First-principles data

[RPBE] Mo monomer on a monolayer of Co strained pseudomorphically to Cu(100) (remark: the same calculation in r2SCAN+rVV10 missed its lab check on metal adatoms; the adatom is metastable, as it's lower once it enters or rearranges the surface; the added element's arrangement is assumed): energy of adsorption from the free atom (negative for stable adsorption) = -4.261 eV